Computed values

YZnGaO₄ (space group P31m, No. 157) by DFT-r2SCAN → formation energy -2.58 eV/atom
ScZn₂Ga (space group P3, No. 143), nonmagnetic calculation by DFT-r2SCAN → theoretical bandgap energy 0.00 eV
Hf₃Zn₁₁ (123) surface (space group Immm, No. 71) by DFT-r2SCAN → surface energy σ 1.52 J m-2
LaYTiO₅ (space group P4/mmm, No. 123) by DFT-r2SCAN → formation energy -3.51 eV/atom
CsPbAsSe₃ (space group P2₁3, No. 198) by DFT-r2SCAN → density 4.66 g/cm3, decomposition energy (negative if stable) 25 meV/atom, cohesive energy per atom 3.03 eV/atom
Fe₆SiAs₂ (space group P-62m, No. 189) by DFT-r2SCAN → largest atom-resolved magnetic moment 2.81 μ_B, saturation magnetic polarisation Js 1.44 T, magnitude of the spin polarization at the Fermi level 39 %, energy advantage of parallel spin alignment over the best alternative arrangement 4 meV per magnetic atom
BaNi₂O₂ (space group I4₁/amd, No. 141) by DFT-r2SCAN → shear modulus G 18 GPa, tensile modulus 50 GPa
In₂AlO₄ (space group R-3m, No. 166) by DFT-r2SCAN → formation energy -2.19 eV/atom